* tetragonal MgCu2Ga in P4/mmm, no. 123, applied [100]–[001] shear of +1.2%: HISS density of electronic states g(E) within roughly 0.2 eV on either side of the Fermi level 0.220 states/eV per atom, Fermi velocity averaged over the Fermi surface 12.36 10⁵ m/s, strain energy per atom 0.377 meV/atom, τ 0.772 GPa
* ZnAsSe2S in P-1: rVV10 average volume per atom 23.6 A^3/atom
* rhombohedral ordered CdS0.75Se0.125Te0.125 in R3m, no. 160, -1% uniaxial strain parallel to [0001]: Stillinger-Weber (force field) strain energy per atom 0.809 meV/atom, stress along the uniaxial loading direction (positive for tension) -0.988 GPa
* monoclinic GaAlS3 in Cc, no. 9: r²SCAN a-axis length 11.28 Å, unit-cell parameter b 6.475 Å, c-axis lattice parameter 7.040 Å, mass density 2.917 g/cm3, average distance from each atom to its closest neighbor 2.232 Å, lattice parameter β (conventional cell) 121.3 deg
* trigonal HfZr2NbN4 in P3m1, no. 156: HSE density of electronic states g(E) within roughly 0.2 eV on either side of the Fermi level 0.313 states/eV per atom
* InAlS3 in Cmc21: HSE06+D3(BJ) average volume per atom 21.4 A^3/atom
* monoclinic BaMgTe2 in Cm, no. 8: r²SCAN+D4 average volume per atom 33.8 A^3/atom
* Na7LiO4 in Imm2: HISS calculated energy band gap 3.37 eV
* orthorhombic Fe5Ga in Cmmm, no. 65: MACE-MPA-0 (machine-learned potential) lowest Γ-point phonon frequency excluding acoustic modes (imaginary reported as negative) 108.6 cm^-1
* SbSO in I4/mmm: GGA-PBEsol density of electronic states g(E) within roughly 0.2 eV on either side of the Fermi level 0.100 states/eV per atom
* PdAl in Pmmn, on the lattice of NiAl: EAM (force field) (remark: doubtful: it relaxed to a cell whose proportions differ from the given one's by over 8%; without LO-TO splitting) highest Γ-point phonon frequency 341 cm^-1
* tetragonal CsMg2Cd2P3 in P4mm, no. 99, in the CsMg2Cd2As3 lattice: r²SCAN calculated energy band gap 1.35 eV
* Li2ScTlS2Se2 in P1: HSE average distance d_avg from Sc to the 4 nearest atoms 2.510 Å
* Sn5ZnS3Se3 in R3: TASK electron band mass 0.64 m0
* tetragonal Cr2Pd in P4/nmm, no. 129, external pressure of 2 GPa: HSE12s average volume per atom 12.4 A^3/atom
* tetragonal PtRh in P4/mmm, no. 123: OFR2 average volume per atom 14.3 A^3/atom
* tetragonal Ta2IrPtCu2Al2 in P-4m2, no. 115: r²SCAN heat of formation -0.49 eV/atom
* hexagonal TaRu3 in P6_3/mmc, no. 194: GGA-PBEsol (remark: without LO-TO splitting) highest Γ-point phonon frequency 232 cm^-1
* monoclinic Pt5Li in C2/m, no. 12: r²SCAN mass density 18.47 g/cm3, average distance from each atom to its closest neighbor 2.684 Å, a-axis length 12.21 Å, unit-cell parameter b 2.732 Å, c-axis lattice parameter 5.436 Å, lattice parameter β (conventional cell) 103.0 deg
* tetragonal Y4Zr4PbSb3 in I4mm, no. 107: PET-MAD-S 1.6 (machine-learned potential) compression modulus 69 GPa
* CsRbThBaS4 in P2/m: mBEEF electron band mass 0.78 m0
* monoclinic Ga2AlAsS3 in Cm, no. 8: PET-OMAD-S (machine-learned potential) average volume per atom 22.2 A^3/atom
* monoclinic PdPt3S4 in C2/m, no. 12: r²SCAN calculated energy band gap 0.00 eV
* orthorhombic ScInO2ClBr in Pmm2, no. 25: MACE-MPA-0+D3(BJ) (machine-learned potential) highest phonon frequency at q = 0 for the cell used in the calculation 583.9 cm^-1, E_mix (ref. Sc2O2ClBr and In2O2ClBr, both Pmm2) 34.07 meV/atom
* trigonal Rh2Al2Sn in P-3m1, no. 164, in the Rh2In2Sn lattice: PET-OMat-S (machine-learned potential) (remark: without LO-TO splitting) highest Γ-point phonon frequency 217 cm^-1
* orthorhombic Cu2Au in Immm, no. 71, in the Pd2Au lattice: LDA density of electronic states g(E) within roughly 0.2 eV on either side of the Fermi level 0.312 states/eV per atom, Fermi velocity averaged over the Fermi surface 9.540 10⁵ m/s
* LaYO3 in P3m1, -2.25% biaxial strain in the (0001) plane: GGA-PBEsol strain energy per atom 13.21 meV/atom, mean in-plane stress σ_∥ (positive = tensile) -6.436 GPa
* Zn3MoN4 in Pmn21, -3% biaxial strain in the (001) plane: r²SCAN+SOC strain energy per atom 20.64 meV/atom, mean in-plane stress σ_∥ (positive = tensile) -9.353 GPa
* SrCaCuGa in Amm2: r²SCAN electron-phonon coupling parameter 0.507, mean free path of electrons at 300 K 4.917 nm
* TiNbZn2 in P4/mmm, +2% uniaxial strain along [100], other dimensions held: HSE lowest Γ-point phonon frequency excluding acoustic modes (imaginary reported as negative) 154.7 cm^-1
* tetragonal TiVC in I4_1md, no. 109: r²SCAN average volume per atom 11.9 A^3/atom
* rhombohedral Ag2PbGeCl6 in R3, no. 146: HSE calculated energy band gap 4.22 eV